Calculated properties

Compound & Symmetry & System & Functional & Remark & Isotropic ²⁹Si hyperfine coupling a [MHz] & Axial ²⁹Si hyperfine coupling b (A∥ = a + 2b) [MHz] \\
\hline
diamond cubic Si & Fd-3m & Pt on Si's site next to interstitial C, charge -1, spin 1/2, about Cs symmetry, nucleus: Si with 4 Si at 2.33 to 2.37 Å, 3.29 Å from the atom with the most spin, mean of 2 alike & HSE & the isotropic part lacks core polarization & -51.8 & -5.28 \\